Simulation summary

band alignment (HSE06, as a correction to r2SCAN+rVV10) predicts that the (010) surface of Mg3CdSe4 (Pmn21) (atoms: as cut, against: water) has a band-edge margin for hydrogen production at pH 7 with the HSE06 hybrid functional of 1.48 eV, a depth of the valence band edge below the water oxidation level at pH 7 with the HSE06 hybrid functional of 0.56 eV and a limiting driving force for water splitting at pH 7 (HSE06) of 0.56 eV.
band alignment (HSE06, as a correction to r2SCAN+rVV10) predicts that the (10-1) surface of Rb2WS4 (P21/m) (against: water) has a band-edge margin for hydrogen production at pH 7 with the HSE06 hybrid functional of 1.76 eV, a depth of the valence band edge below the water oxidation level at pH 7 with the HSE06 hybrid functional of -0.08 eV and a minimum HSE06 band-edge margin of the lowest-energy surface for straddling the water redox potentials at neutral pH of -0.08 eV.
band alignment (HSE06, as a correction to r2SCAN+rVV10) predicts that the (112) surface of LiGaTe2 (P-4m2) (remark: about 1.6 eV more on a face of like energy) has a band-edge margin for hydrogen production at pH 7 with the HSE06 hybrid functional of -0.24 eV.
band alignment (HSE06, as a correction to r2SCAN+rVV10) gives the monoclinic Cu2SiS3 (010) surface (against: water) a band-edge margin for hydrogen production at pH 7 with the HSE06 hybrid functional of 0.56 eV, a depth of the valence band edge below the water oxidation level at pH 7 with the HSE06 hybrid functional of 0.72 eV and a minimum HSE06 band-edge margin of the lowest-energy surface for straddling the water redox potentials at neutral pH of 0.56 eV.
band alignment (HSE06, as a correction to r2SCAN+rVV10) gives the Bi3AsO6 (010) surface (P-1) (against: water) a band-edge margin for hydrogen production at pH 7 with the HSE06 hybrid functional of 0.97 eV, a depth of the valence band edge below the water oxidation level at pH 7 with the HSE06 hybrid functional of 1.18 eV and a limiting driving force for water splitting at pH 7 (HSE06) of 0.97 eV.
band alignment (HSE06, as a correction to r2SCAN+rVV10) gives the ordered Mg0.75Cd0.25Te0.75S0.25 (11-20) surface (R3m) (against: water) a band-edge margin for hydrogen production at pH 7 with the HSE06 hybrid functional of 0.42 eV, a depth of the valence band edge below the water oxidation level at pH 7 with the HSE06 hybrid functional of 0.96 eV and a minimum HSE06 band-edge margin of the lowest-energy surface for straddling the water redox potentials at neutral pH of 0.42 eV.
band alignment (HSE06, as a correction to r2SCAN+rVV10) predicts that the PbSn9O20 (301) surface (P2/m) (against: water) has a band-edge margin for hydrogen production at pH 7 with the HSE06 hybrid functional of -2.56 eV, a depth of the valence band edge below the water oxidation level at pH 7 with the HSE06 hybrid functional of 3.80 eV and a limiting driving force for water splitting at pH 7 (HSE06) of -2.56 eV.
band alignment (HSE06, as a correction to r2SCAN+rVV10) predicts that the (310) surface of Mg4CdTe5 (I4/m) has a band-edge margin for hydrogen production at pH 7 with the HSE06 hybrid functional of -0.32 eV, a depth of the valence band edge below the water oxidation level at pH 7 with the HSE06 hybrid functional of -0.28 eV and a minimum HSE06 band-edge margin of the lowest-energy surface for straddling the water redox potentials at neutral pH of -0.32 eV.
band alignment (HSE06, as a correction to r2SCAN+rVV10) predicts that the LiTlBa2Mg4W2O8(PO4)4 (001) surface (C2) (against: water) has a band-edge margin for hydrogen production at pH 7 with the HSE06 hybrid functional of -2.48 eV, a depth of the valence band edge below the water oxidation level at pH 7 with the HSE06 hybrid functional of 5.30 eV and a limiting driving force for water splitting at pH 7 (HSE06) of -2.48 eV.
band alignment (HSE06, as a correction to r2SCAN+rVV10) predicts that the ordered Mg0.25Cd0.5Zn0.25GeN2 (010) surface (P1) (against: water) (remark: about 0.5 eV less on a face of like energy) has a band-edge margin for hydrogen production at pH 7 with the HSE06 hybrid functional of 0.82 eV and a minimum HSE06 band-edge margin of the lowest-energy surface for straddling the water redox potentials at neutral pH of 0.82 eV.
band alignment (HSE06, as a correction to r2SCAN+rVV10) predicts that the (001) surface of W3Mo6Se4S38 (C2) (against: water) has a band-edge margin for hydrogen production at pH 7 with the HSE06 hybrid functional of 0.25 eV, a depth of the valence band edge below the water oxidation level at pH 7 with the HSE06 hybrid functional of 0.84 eV and a minimum HSE06 band-edge margin of the lowest-energy surface for straddling the water redox potentials at neutral pH of 0.25 eV.
band alignment (HSE06, as a correction to r2SCAN+rVV10) gives the Tl2YSb4O12Cl (0001) surface (R-3) (against: water) a band-edge margin for hydrogen production at pH 7 with the HSE06 hybrid functional of -0.22 eV, a depth of the valence band edge below the water oxidation level at pH 7 with the HSE06 hybrid functional of 1.23 eV and a limiting driving force for water splitting at pH 7 (HSE06) of -0.22 eV.
band alignment (HSE06, as a correction to r2SCAN+rVV10) predicts that the TlNb3O8 (100) surface (C2/m) (against: water) has a band-edge margin for hydrogen production at pH 7 with the HSE06 hybrid functional of 0.88 eV, a depth of the valence band edge below the water oxidation level at pH 7 with the HSE06 hybrid functional of 1.20 eV and a minimum HSE06 band-edge margin of the lowest-energy surface for straddling the water redox potentials at neutral pH of 0.88 eV.
band alignment (HSE06, as a correction to r2SCAN+rVV10) predicts that the ordered W0.75Mo0.25S2 (0001) surface (P-6m2) has a band-edge margin for hydrogen production at pH 7 with the HSE06 hybrid functional of -0.04 eV, a depth of the valence band edge below the water oxidation level at pH 7 with the HSE06 hybrid functional of 0.06 eV and a minimum HSE06 band-edge margin of the lowest-energy surface for straddling the water redox potentials at neutral pH of -0.04 eV.
band alignment (HSE06, as a correction to r2SCAN+rVV10) gives the NaLiCdSiSe4 (010) surface (Pc) (against: water) a band-edge margin for hydrogen production at pH 7 with the HSE06 hybrid functional of 1.28 eV, a depth of the valence band edge below the water oxidation level at pH 7 with the HSE06 hybrid functional of 0.28 eV and a minimum HSE06 band-edge margin of the lowest-energy surface for straddling the water redox potentials at neutral pH of 0.28 eV.
band alignment (HSE06, as a correction to r2SCAN+rVV10) gives the LiCuSiS3 (010) surface (Cc) (against: water) (remark: a learned potential puts a cut that couldn't be used 0.08 J/m² lower) a band-edge margin for hydrogen production at pH 7 with the HSE06 hybrid functional of 0.85 eV, a depth of the valence band edge below the water oxidation level at pH 7 with the HSE06 hybrid functional of 0.93 eV and a minimum HSE06 band-edge margin of the lowest-energy surface for straddling the water redox potentials at neutral pH of 0.85 eV.